Simulation summary

r2SCAN run on Cu3Ti-type Cu3Sn, point defect H_{i} finished: binding energy of one added H atom = -0.79 eV, volume that one added H atom takes up = 4.1 Å³, change of the cell's net moment with one H atom added = 0.00 μB